Calculated properties

DFT (r2SCAN) predicts that SrAu4GaAl8 (P4mm) has a nearest neighbours (Au–Al) of 2.60 Å, a nearest neighbours (Au–Ga) of 2.62 Å and a nearest neighbours (Sr–Ga) of 3.27 Å. r2SCAN+U+rVV10 gives Fe2ScCl8 (Cm) a nearest neighbours (Fe–Cl) of 2.14 Å and a nearest neighbours (Sc–Cl) of 2.41 Å.